Calculated properties

HfWO4 (#123) | PBEsol | lattice parameter a 3.533 angstrom | cell length c 4.857 angstrom | density ρ 11.68 g/cc | mean distance to the closest neighbouring atom 2.126 angstrom | shortest interatomic distance d_min 2.117 angstrom